r2SCAN run on CrRhGa2 in Fm-3m, No. 225 finished: absorption of a small sphere in water (400 to 700 nm) = 15 μm²/μm³, absorption of a small sphere in water (700 to 1350 nm) = 6.8 μm²/μm³
r2SCAN run on Ir3Zn4 in P63/m, No. 176 finished: absorption of a small sphere in water (400 to 700 nm) = 13 μm²/μm³, absorption of a small sphere in water (700 to 1350 nm) = 4.1 μm²/μm³